We ran ωB97X-D3(BJ) on the product complex of the gas-phase ligand exchange Ni(CH2CHCH2)Cp + GeH4 → NiHCp + GeH3CH2CHCH2 (multiplicity = 1) and found that its r(Ge–C) for the bond made in the reaction is 1.96 Å and its Mayer bond index of the Ge-C bond that the reaction creates is 1.00.
When gaseous Si(NSi2H6) (name: (disilylamido)silicon) is calculated with binary-encounter-Bethe (BEB) theory on G0W0 levels//ωB97X-D3(BJ) (remark: not checked against measurements), the 50 eV total electron ionisation (EI) cross-section is 14.6 Å², the 70 eV total electron ionisation (EI) cross-section is 14.6 Å², the 100 eV total electron ionisation (EI) cross-section is 13.6 Å², the 200 eV total electron ionisation (EI) cross-section is 10.1 Å², the 500 eV total electron ionisation (EI) cross-section is 5.60 Å² and the 1000 eV total electron ionisation (EI) cross-section is 3.32 Å².
We ran RPBE on palladium solute at the Σ11[1-10](332) symmetrical tilt grain boundary in face-centered cubic copper (solute coverage of one atom per 1.20 nm²) (remark: only its sign in r2SCAN was checked against measurements) and found that its Rice-Wang change in work of separation per solute atom, solute left in its as-cleaved position (negative if embrittling) is 0.10 eV.
When ZrO2 in the tetragonal P42/nmc structure with Pr replacing 12.5% of the cations, charge-balanced by vacancies on 3.12% of the O sites (zero external stress, random alloy modelled by one Zr28Pr4O62 SQS) is calculated with r2SCAN (remark: the same calculation in r2SCAN+rVV10 missed its lab check), the ⟨ε^S⟩, static relative permittivity is 41.2, the smallest eigenvalue of the static ε_r tensor at zero strain change is 25.4, the intermediate principal value of the clamped static dielectric tensor is 41.3 and the highest principal static relative permittivity at constant strain is 57.0.
When Hg at the Si position in 4H-SiC (4H phase, S = 3/2 center at the Si h site, net charge +1 e, local symmetry close to C_3v) is calculated with PBEsol on HSE06 geometries, the integrated spin density summed over all C sites is 2.45 electrons, the integrated spin density summed over all Hg sites is 0.28 electrons and the integrated spin density summed over all Si sites is 0.26 electrons.
We ran r2SCAN on r2SCAN+rVV10 geometries on γ-InSe (R3m) with Sn on 2% of the In sites (3.4×10²⁰ cm⁻³) (bulk layered crystal, periodic array of neutral dopants, site beside 3 Se and 1 In (in its layer's upper half, along z), at the undoped r2SCAN+rVV10 lattice, site symmetry m, no spin-orbit coupling) (remark: not checked against measurements; another form is close in energy, and other methods may prefer it; its carriers are neither clearly free nor bound) and found that its conduction electron group velocity as a fraction of the undoped band's at the filling level for one electron per dopant atom, corrected for folding by the dopant superlattice is 0.95, its unfolded conduction band (CB) weight at the Fermi level for an electron density equal to the dopant density is 90 %, its projection of the conduction band onto Sn atoms at the Fermi energy for one electron per dopant atom is 2.7 % and its projected weight of the undoped conduction band on the atom to be replaced, at the level one electron per dopant would reach is 0.8 %.
When the band of the C-H stretch of CH3 bonded to N (the 3rd highest in wavenumber of 4 such; 3 modes per cell) at the reacting site after the step Ti(NMe2)4 → Ti(NMe2)3* + NMe2* on clean Ru(0001) surface (cell covering 1.0 square nanometres) is calculated with rev-vdW-DF2 (remark: such values missed their lab check in r2SCAN+rVV10; the product may have lower forms), the intensity-weighted harmonic frequency ΣI_iω_i/ΣI_i is 2770 cm-1.
We ran HSE06 on interstitial Fe in α-Al2O3 [R-3c] (in its lowest form at each charge) (remark: the spin is unsure; the supercell may bias an open shell's anisotropy; not checked against measurements) and found that its (+3/+2) charge transition level above the VBM at -1.5% hydrostatic volume change is 1.844 eV, its (+3/+2) charge transition level above the VBM at +1.5% hydrostatic volume change is 2.006 eV, its defect level E(+3/+2) − E_v, (001) biaxial strain of -2% is 1.774 eV, its defect level E(+3/+2) − E_v, (001) biaxial strain of +2% is 1.848 eV, its (+3/+2) charge transition level above the VBM at -1% strain under uniaxial stress along [100] is 1.903 eV and its (+3/+2) charge transition level above the VBM at +1% strain under uniaxial stress along [100] is 1.910 eV.
When SiO2 etching in water (cluster Si(OSiH3)2(OH)-OH, Si-O bond broken by 2 HF) (3 additional explicit water molecules, 1 M preassociated etchant, associative pathway) is calculated with ωB97M-V/SMD//B3LYP-D4 (remark: this method missed its lab check), the Δ‡G at 25 °C (greatest increase from the reactants or any preceding local minimum) is 60.4 kJ/mol and the log₁₀(k_TST/s⁻¹) per bond (25 °C, [preassociated etchant] = 1 M) is 2.2.
When TiCl4 adsorbed on Al-terminated Al3Ti(110) precovered with 3.6 CH3CH(CH2)CH3 per nm² (1.4 nm² cell) is calculated with rev-vdW-DF2, the Bader charge on the adsorbate (net) is -0.22 e, the work function change upon adsorption, ΔΦ is 0.45 eV and the top harmonic vibrational frequency of the adsorbed species is 474 cm-1.
We ran r2SCAN+rVV10 on the reaction CoCl2* + pyridine(g) → CoCl2(py)* (py = pyridine) at a top Co atom (originally bonded to 5 O) on clean CoO(100) slab (simulation cell with a 1.42 nm² cross-section parallel to the surface) (remark: not checked against measurements) and found that its ligand-uptake reaction energy is -1.34 eV.
We ran HSE06 on r2SCAN geometries on Ge on In's site at the P core of the 30° Shockley partial in InP [F-43m] (Burgers vector 1/6⟨112⟩, line along ⟨110⟩, glide plane (111), core structure: glide set, with its core atoms paired along the line, one defect per 16.7 Å of line) (remark: not checked against measurements; includes the potential of a charged line, which depends on the cell) and found that its charge transition level ε(+1/-1) at the dislocation core, relative to the bulk VBM is 1.09 eV.
When a defect pair of Ga at the Hf position and Sc at the Hf position in ZrHfO4 [Pc] (polar orthorhombic phase, Hf and Zr in alternate (001) planes, charge -1, spin 1/2, about C1 symmetry, nucleus: Sc with 7 O at 2.05 to 2.41 Å, part of the defect, 2.41 Å from the atom with the most spin) is calculated with PBEsol on HSE06 geometries (remark: transition-metal guests' couplings missed their lab check; this charge is never the stable one), the ⁴⁵Sc isotropic hfc constant is -7.35 MHz and the axial anisotropic part b of the scandium-45 hyperfine tensor (A∥ = a + 2b) is 0.84 MHz.
When the reaction CH3OH* → CH3* + OH* on Mo(110) precovered with 4.5 N(CH3)2 per nm² (1.12 nm² cell) is calculated with rev-vdW-DF2 (remark: not checked against measurements; the layer rearranges into a higher form than its reference, and a lower one may exist), the ΔE of reaction with adsorbates at infinite separation is -1.61 eV.
When Au on Si's site next to interstitial Li in diamond cubic Si [Fd-3m] (charge -1, spin 1/2, about C1 symmetry, nucleus: Si with 3 Si at 2.34 to 2.37 Å, 1 Au at 2.44 Å and 1 Li at 2.71 Å, with the most spin) is calculated with HSE06 (remark: the isotropic part lacks core polarization), the isotropic ²⁹Si hyperfine parameter A_iso is -181 MHz and the ²⁹Si dipolar hyperfine coupling T (A∥ = a_iso + 2T) is -30.2 MHz.
When one NH3 molecule in amorphous SiOₓ with x = 1.75 (modelled as Si40O70) is calculated with transition-state theory on rev-vdW-DF2 on r2SCAN+rVV10 geometries (remark: not checked against measurements; the glass is a bond-switching model; may hold only below about 10^3 Pa; uncertain by an order of magnitude or more; a real film may be far more permeable; in some cells a lower path may be missing), the log10 permeability in mol/(m s Pa) at 25 °C (dilute-gas limit, median of 5 cells) is -26.6.